NOTi₆ [P-31c, trigonal]; r2SCAN meta-GGA; C_abs/V of a small sphere in water (400–700 nm) 14 μm²/μm³; C_abs/V of a small sphere in water (700–1350 nm) 4.3 μm²/μm³
La₂MgNi₂ [Immm, orthorhombic]; r2SCAN meta-GGA; C_abs/V of a small sphere in water (400–700 nm) 16 μm²/μm³; C_abs/V of a small sphere in water (700–1350 nm) 5.0 μm²/μm³
Au₃Ga₄PdSr₂ [P-4m2, tetragonal]; r2SCAN meta-GGA; C_abs/V of a small sphere in water (400–700 nm) 26 μm²/μm³; C_abs/V of a small sphere in water (700–1350 nm) 4.1 μm²/μm³
CaIr₄Si₃ [P4/mmm, tetragonal]; r2SCAN meta-GGA; C_abs/V of a small sphere in water (400–700 nm) 17 μm²/μm³; C_abs/V of a small sphere in water (700–1350 nm) 8.3 μm²/μm³
PPd₅Ta [P4/mmm, tetragonal]; r2SCAN meta-GGA; C_abs/V of a small sphere in water (400–700 nm) 12 μm²/μm³; C_abs/V of a small sphere in water (700–1350 nm) 3.3 μm²/μm³
MgNi [Pm-3m]; r2SCAN meta-GGA; C_abs/V of a small sphere in water (400–700 nm) 24 μm²/μm³; C_abs/V of a small sphere in water (700–1350 nm) 5.1 μm²/μm³
Ba₂N₅W₂ [C2/m, monoclinic]; r2SCAN meta-GGA; C_abs/V of a small sphere in water (400–700 nm) 6.3 μm²/μm³; C_abs/V of a small sphere in water (700–1350 nm) 3.0 μm²/μm³
GaMg₈Pt₂ [C2/m, monoclinic]; r2SCAN meta-GGA; C_abs/V of a small sphere in water (400–700 nm) 16 μm²/μm³; C_abs/V of a small sphere in water (700–1350 nm) 3.6 μm²/μm³
Sc2Mo2C3 [C2/m]; r2SCAN meta-GGA; C_abs/V of a small sphere in water (400–700 nm) 14 μm²/μm³; C_abs/V of a small sphere in water (700–1350 nm) 5.6 μm²/μm³
InSn₃Te₄ [P4/mmm, tetragonal]; r2SCAN+rVV10; C_abs/V of a small sphere in water (400–700 nm) 9.3 μm²/μm³; C_abs/V of a small sphere in water (700–1350 nm) 2.5 μm²/μm³
Ba2Ag3AlSn4 [P-4m2]; r2SCAN meta-GGA; C_abs/V of a small sphere in water (400–700 nm) 15 μm²/μm³; C_abs/V of a small sphere in water (700–1350 nm) 7.6 μm²/μm³
Au₉BiGa₂ [P6/mmm, hexagonal]; r2SCAN meta-GGA; C_abs/V of a small sphere in water (400–700 nm) 16 μm²/μm³; C_abs/V of a small sphere in water (700–1350 nm) 3.0 μm²/μm³